formula; space group; theory; result
Ti2Ni2GeSb; I-42d; r²SCAN; states at Fermi level with spin-orbit coupling 0.55 per eV per atom
La2ZnIrO6; R-3; r²SCAN; "gap slope with pressure -5.3 meV/GPa; calculated gap slope with log volume 0.90 eV; calculated least direct gap slope with log volume 0.53 eV; log moment slope with log volume 0.10; hydrostatic bulk modulus 171 GPa"
Ce5Gd2O13; R3m; r²SCAN; mean electron effective mass 12.00 m_e
Tl3OF; P2_1/m; r2SCAN+rVV10; "energy above hull 103 meV/atom; cohesive energy 3.22 eV/atom; density 8.86 g/cm³; formation energy with spin-orbit coupling -0.985 eV/atom"
CoBiSb; Pmn21; HSE06; calculated band gap with spin-orbit coupling 0.00 eV
SrPu(BO3)2; R-3; r²SCAN; hole mass (in the ab plane) 5.7 m_e
V2S; P4/nmm; r2SCAN+rVV10; "states at the Fermi level per eV per atom of its element (V 3d) 0.73; states at the Fermi level per eV per atom of its element (S 3p) 0.14"
Pd8SiP2; C2/m; r²SCAN; calculated band gap 0.00 eV
Al2VS4; C2/m; r²SCAN; "bulk over shear modulus 1.75; longitudinal sound speed 6.77 km/s; transverse sound speed 3.85 km/s; mean sound speed 4.28 km/s; Debye temperature 494 K; minimum lattice thermal conductivity 1.2 W/(m K)"
TlLa(SO4)2; R-3m; r²SCAN; distance to the next valence band 0.01 eV
LiLuPtPb; F-43m; r²SCAN; "interband ε2 (3 eV) 15; interband ε2 (5 eV) 14"
Ti3Pd4Sn; Pmma; r²SCAN; calculated band gap 0.00 eV
Sn6PTe3Se2; C2/m; r2SCAN+rVV10; "field gradient Vzz (P) -0.85 ×10²¹ V/m²; field gradient's asymmetry (P) 0.10; field gradient Vzz (Se) -5.04 ×10²¹ V/m²; field gradient's asymmetry (Se) 0.17"
LaYMg4; F-43m; r²SCAN; "mean Bader charge (La) 0.80 e; mean Bader charge (Y) 1.09 e; mean Bader charge (Mg) -0.47 e"
C24H16Cd2N18; P-1; r2SCAN+rVV10; "field gradient Vzz (Cd) -3.62 ×10²¹ V/m²; field gradient's asymmetry (Cd) 0.75"
Sr3Pd3Ga8; C2/m; r²SCAN; "permittivity at 633 nm (ε1) -8.6; permittivity at 633 nm (ε2) 24"